First-principles data

Q: What does r2SCAN meta-GGA give for a two-dimensional structure of In6TeSSe4 (+0.8% uniaxial strain in its plane, at right angles to a shortest lattice vector) (remark: doubtful)?
A: The VBM depth below vacuum is 6.07 eV.

Task: estimate the HSE03 result for a two-dimensional structure of GaBi2SbTe6 (on the lattice of Bi2InSbTe6).
Answer: VBM depth below vacuum 5.34 eV

Task: estimate the DFT (PBE) result for a two-dimensional structure of Bi2SeTe2 (-1% uniaxial strain in its plane, at right angles to a shortest lattice vector) (remark: doubtful: the k-points may have missed a band edge, or a crossing of bands).
Answer: VBM depth below vacuum 5.89 eV

Task: estimate the HSE03 result for a two-dimensional structure of MoSSe (remark: doubtful).
Answer: VBM depth below vacuum 6.32 eV

Q: What does DFT-LDA give for a two-dimensional structure of zirconium dioxide?
A: The VBM depth below vacuum is 8.17 eV.

Q: What does HSE06 hybrid DFT give for a sheet of NiBr2 (+2% uniaxial strain in its plane, at right angles to a shortest lattice vector)?
A: The VBM depth below vacuum is 7.10 eV.

Q: What does r2SCAN meta-GGA give for a two-dimensional structure of ZrHfSe4?
A: The VBM depth below vacuum is 5.82 eV.

Task: estimate the DFT (PBE) result for a two-dimensional structure of PbPS3.
Answer: VBM depth below vacuum 6.11 eV

Q: What does HSE06 hybrid DFT give for a two-dimensional structure of MnPO3 (remark: not the ground state)?
A: The VBM depth below vacuum is 8.19 eV.

Task: estimate the DFT (PBEsol) result for a two-dimensional structure of BiSbTe3.
Answer: VBM depth below vacuum 5.16 eV

Q: What does DFT (PBEsol) give for a two-dimensional structure of Mo3S5Te (+1% biaxial strain in its plane) (remark: doubtful)?
A: The VBM depth below vacuum is 5.30 eV.

Q: What does DFT (PBE) give for a two-dimensional structure of Sb4SSe3Te2?
A: The VBM depth below vacuum is 5.17 eV.

Task: estimate the DFT (PBE) result for a two-dimensional structure of GaCrBr6.
Answer: VBM depth below vacuum 6.59 eV

Task: estimate the PBE+rVV10L result for a two-dimensional structure of MoWTe4.
Answer: VBM depth below vacuum 4.83 eV

Task: estimate the DFT (PBE) result for a two-dimensional structure of Mg4I5Br3 (+4.5% biaxial strain in its plane).
Answer: VBM depth below vacuum 6.82 eV

Task: estimate the DFT (PBE) result for a two-dimensional structure of PtSnZr2Se8.
Answer: VBM depth below vacuum 5.69 eV